Compound, Symmetry, System, Method, Remark, Result
TiSi2 (titanium disilicide), No. 63, "off-stoichiometric, +0.2 at.% Si", PBEsol + dilute-defect thermodynamics, the same calculation in r2SCAN missed its lab check on diffusion in compounds; a lower path may exist, "effective activation energy at 300 °C of diffusion by the Ti vacancy, formation plus migration (along b) 6.83 eV; effective activation energy at 300 °C of diffusion by the divacancy, formation plus migration (along b) 4.75 eV; effective activation energy at 300 °C of diffusion by the Ti interstitial, formation plus migration (along b) 9.23 eV"
bare tungsten(110), -, "reaction Hf(NMe2)4 → Hf(NMe2)3* + NMe2* (Hf(NMe2)4 = tetrakis(dimethylamido)hafnium) at a full inhibitor layer of butanethiol (bound by BuSH → C4H9* + S* + ½ H2; 2.7 per nm²), 1.48 nm² of surface per supercell", rev-vdW-DF2//r2SCAN+rVV10, "not checked against measurements; the inhibitors move aside, over an unknown barrier", "transition-state energy (relative to the separated reactants) 0.88 eV; activation barrier (from the adsorbed state) 1.65 eV; shift of the transition-state energy by the inhibitor (inhibited less uninhibited surface, each at its best site) 3.88 eV; reaction energy (from the separated reactants to the adsorbed products) -0.38 eV"
7 at.% F-doped silica glass (SiOF) modeled as Si36F8O68, -, "reaction Si-O + H2O → Si-OH + H-O of one molecule with one Si-O bond, site selected as typical, Si–O distance 1.63 Å, first shell of 4 O for the attacked Si and 2 Si for the leaving O, Si–O–Si = 130°", r2SCAN+rVV10, not checked against measurements; the glass is a bond-switching model, energy of the molecule beside the bond before it reacts (relative to the free gas and the empty glass) 0.25 eV
aqueous cleavage of the Ti-O bond of Ti(OH)3-OSi(OH)3 (a cluster model of a silicate of Ti) by water, -, "+3 explicit H2O, pure H2O, hydrolysis", ωB97M-V/SMD//B3LYP-D4, "this method missed its lab check; includes the metal's uptake of water; the metal may hold too few waters; forms with a further bridge, which can be much lower, were left out", "Gibbs energy of the reactant complex relative to the separated reactants (25 °C) -1.4 kJ/mol; Gibbs energy of the transition state relative to the separated reactants (Ti-O breaks, 25 °C) 30.7 kJ/mol; Gibbs energy of the product complex relative to the separated reactants (25 °C) 21.0 kJ/mol"
interstitial Na atom in normal-density a-SiO2 generated by bond switching, -, EF = (E_VBM + E_CBM)/2, r²SCAN, not checked against measurements; the glass is a bond-switching model, most stable charge state 1 e
"C on an interstitial site of the asymmetric 53° grain boundary (12,-10,-2,3)/(-4,-6,10,13) of hcp Ru", -, "position 64 in the MLIP stability order of 123 sites (most stable = 1), coverage of 0.77 solute atoms per nm²", r²SCAN, not checked against measurements, segregation energy from its most stable site in bulk Ru (negative if bound) -0.37 eV
α-cristobalite SiO2(101) with 4.9 single silanols per nm², -, "surface O atom (bonded to H, and to C of the adsorbate; accepting an H bond from O, donating an H bond to O; 1.3 Å above the adsorbate-free surface's top heavy atom) beside reacted COF2 (turned into CHF2O2 (with OH from the slab, on Si)), coverage 0.61 per nm²", r2SCAN+rVV10, other products may be lower, bond length O-H 0.98 Å; bond length O-C (to the adsorbate) 1.35 Å; hydrogen-bond length from H to its acceptor (donated to O) 1.80 Å; hydrogen-bond length from H to its acceptor (accepted from O) 2.09 Å
sublimation Al2(OtBu)2(Me)2Cl2(s) → Al2(OtBu)2(Me)2Cl2(g), -, "molecular crystal, P21/c symmetry, primitive-cell Z = 2, hypothetical structure with the Ga analogue as template", rev-vdW-DF2, this method missed its lab check on differences between like compounds; this functional's sublimation energies depend on the pseudopotentials, static sublimation energy (no vibrations) 103.5 kJ/mol; sublimation enthalpy at 298 K (estimated as the static energy minus 2RT) 98.6 kJ/mol; energy to separate the crystal into unrelaxed molecules 106.1 kJ/mol; energy change of a free molecule on relaxing from its shape in the crystal -2.6 kJ/mol
the reaction Ir(acac)2* + O* → Ir(CH3C(O)CC(CH3)O)(acac)* + OH* on Ir(111), -, acac: acetylacetonate, harmonic transition-state theory on rev-vdW-DF2, "this method missed its lab check on barriers; the barrier may be too low, as DFT didn't follow the whole path", "log10 of the forward rate constant in s⁻¹ (200 °C, per site at unit coverages) -2.0; log10 of the forward rate constant in s⁻¹ (300 °C, per site at unit coverages) 0.4; log10 of the forward rate constant in s⁻¹ (400 °C, per site at unit coverages) 2.1; log10 of the backward rate constant in s⁻¹ (300 °C, per site at unit coverages) -4.4"
GaN (gallium(III) nitride), -, "B(Ga) center, charge +1, spin 1/2, about C3v symmetry, nucleus: B with 3 N at 1.53 Å, part of the defect, 2.75 Å from the atom with the most spin", HSE06, -, quadrupole coupling eQVzz/h of ¹¹B 3.68 MHz; field-gradient asymmetry η 0.00; net spin on the atom (in its Voronoi cell) 0.000 electrons; net p spin on the atom (in its PAW sphere) -0.005 electrons
Nb-site Mo at the (11-20) 180° domain boundary in R3c LiNbO3, -, "Y wall, defect charged +1, at (0, 0, 0) of the rhombohedral cell of the unpolarized parent, 82 Å² of wall for each defect", LDA on r2SCAN+rVV10 geometries, not checked against measurements, barrier for the same area of wall without the defect 0.141 eV
a-InGaZnO4 cooled at a rate of 3 × 10¹² K/s, -, "O atom (bonded to 1 In, 1 Ga and 1 Zn; to 1 Ga and 2 Zn without the defect; 2.86 Å from the defect) at interstitial H (charge -1; as H on metal; nearest metals Zn at 1.7 Å, Ga at 1.8 Å, Ga at 3.0 Å, Zn at 3.3 Å and Ga at 3.3 Å)", r²SCAN, "such values missed their lab check; a learned potential made the glass; usually not the lowest form at this charge; includes a lasting rearrangement of the glass; the sign means little, as η is near 1", quadrupole coupling C_Q of ¹⁷O 2.73 MHz; field-gradient asymmetry η 0.98
O in place of one Al atom 5.7 Å below the Al-terminated NiAl(100) surface, -, O relaxes off the site, rev-vdW-DF2, this method missed its lab check on pure metals; the clean slab may be magnetic, "substitution energy (O taken from gaseous H2O minus H2, Al returned to solid Al) 3.58 eV"
β-gallia, -, "Hf(Ga) center, q = +1 defects on Ga(oct) sites at 1E20/cm³, excl. free-carrier scattering, directional avg.", r2SCAN + T-matrix and Boltzmann transport, this method missed its lab check on dopants that give free carriers, lattice thermal conductivity at 300 K (with only the defect's mass change) 16.0 W/(m K)
o-HfO2(100)/a-Al2O3 heterostructure, -, O atom (bonded to 3 Al at 1.83 to 1.92 Å and 1 Hf at 2.38 Å; 0.8 Å into the amorphous Al2O3 from the interface) in a stack, PBEsol ΔSCF on HSE06 geometries, atoms' shifts narrowly missed their lab check; one small model of the interface; the band offset between the layers probably has the wrong sign, core-level O 1s binding-energy shift (relative to the mean line inside the orthorhombic HfO2) 0.82 eV; initial-state part of the O 1s shift (relative to the mean line inside the orthorhombic HfO2) 0.11 eV; final-state (screening) part of the O 1s shift (relative to the mean line inside the orthorhombic HfO2) 0.71 eV
Si–O bond cleavage in Si(OH)2F-OSi(OH)3 (a cluster model of SiO2) by NH3 in aqueous solution, -, "explicit solvation by 3 further H2O, 1 mol dm⁻³ etchant, by an associative mechanism", ωB97M-V/SMD//B3LYP-D4, this method missed its lab check, electronic energy of the reactant complex relative to the separated reactants -85.3 kJ/mol; electronic energy of the first transition state relative to the separated reactants (Si-N forms) -45.7 kJ/mol; electronic energy of the first intermediate relative to the separated reactants (adduct) -75.4 kJ/mol; electronic energy of the second transition state relative to the separated reactants (Si-O forms) -28.8 kJ/mol; electronic energy of the second intermediate relative to the separated reactants (adduct) -48.0 kJ/mol; electronic energy of the third transition state relative to the separated reactants (3 H transfers) -2.5 kJ/mol
conversion of HCl + Sb(OH)2(OSb(OH)2) to SbCl(OH)2 + Sb(OH)3 in water, -, "pure water as a continuum only, non-dissociated solutes at 1 mol/L", LC-ωPBE-D3(BJ)/SMD//B3LYP-D4, checked against only a few measurements, Gibbs energy of reaction at 25 °C -44.3 kJ/mol
α-aluminium oxide, No. 167, "Cr(Al) center, charge 0, spin 3/2, about C3 symmetry, nucleus: O with 3 Al at 1.85 to 1.99 Å and 1 Cr at 1.99 Å, 1.99 Å from the atom with the most spin, mean of 3 alike", HSE06, -, isotropic ¹⁷O hyperfine coupling a 1.42 MHz; axial ¹⁷O hyperfine coupling b (A∥ = a + 2b) 1.12 MHz; quadrupole coupling eQVzz/h of ¹⁷O 2.47 MHz; field-gradient asymmetry η 0.42; net spin on the atom (in its Voronoi cell) 0.014 electrons; net s spin on the atom (in its PAW sphere) -0.001 electrons
ordered Hf0.5Zr0.5O2, No. 2, "Pb(Hf) center, ordered alloy", r2SCAN with HSE06 band edges, "spin-orbit coupling matters here, and is left out; the host's gap may be too narrow; the carriers probably lie mostly on the host's atoms", transition level above valence band (0/-2) 3.03 eV; transition level below conduction band (0/-2) 2.35 eV
amorphous InGaZnO_x (In/Ga/Zn molar ratio 4/2/3), -, "O atom (bonded to 1 In, 1 Ga and 2 Zn; 3.47 Å from the defect) at interstitial H (charge -1; as a hydroxyl; nearest metals Zn at 2.3 Å, Zn at 2.3 Å, Zn at 2.5 Å, In at 2.7 Å and In at 3.1 Å)", LAK on r2SCAN geometries, "such values missed their lab check; a learned potential made the glass; it may ionize in a larger cell; metals trap two of the electrons, and in HSE06 such forms are almost never as stable as charge +1", quadrupole coupling C_Q of ¹⁷O -2.68 MHz
decomposition of surface-bound Ta(CH3NCH2) to Ta* and CH3NCH2* on Al-terminated Al3Ta (110), -, -, harmonic transition-state theory on r2SCAN+rVV10//rev-vdW-DF2, the same calculation in rev-vdW-DF2 missed its lab check on barriers, "log10 of the forward rate constant in s⁻¹ (200 °C) -5.2; log10 of the forward rate constant in s⁻¹ (300 °C) -1.8; log10 of the forward rate constant in s⁻¹ (400 °C) 0.5; log10 of the backward rate constant in s⁻¹ (300 °C, per site at unit coverages) 9.4"
clean monoclinic ZrO2(-111) surface, -, "F atom (bonded to 2 Zr of the surface) of reacted F2 (split into 2 × F (on Zr)), coverage = 0.75/nm2", HSE06 ΔSCF on r2SCAN+rVV10 geometries, not checked against measurements; other products may be lower, core-level F 1s binding-energy shift (relative to F bonded to F in gaseous F2) -7.05 eV
cubic boron arsenide, -, Ni(B) center, r2SCAN with HSE06 band edges, such peaks were too low in GaN; this method missed its lab check on levels, emission peak if radiative (electron capture at charge 0) 0.84 eV
wurtzite CoO(0001) with 5.7 bridging OH per nm² (a model of native cobalt oxide), -, "reaction HfCl4 → HfCl4* (between the inhibitors) at a full inhibitor layer of aniline (bound by aniline + OH* → C6H6N* + H2O; 3.6 per nm²), 1.40 nm² slab cell, gas phase at 10 Pa", transition-state theory on rev-vdW-DF2//r2SCAN+rVV10, "not checked against measurements; a lower path may exist; from a constrained structure, not a true saddle; the top may be a constrained point on the way into the layer; this method nearly closes the oxide's gap; with estimated vibrations", "log10 of the net rate per site in s⁻¹, ignoring competing reactions (150 °C) -8.7; log10 of the net rate per site in s⁻¹, ignoring competing reactions (250 °C) -4.5; log10 of the net rate per site in s⁻¹, ignoring competing reactions (350 °C) -1.9"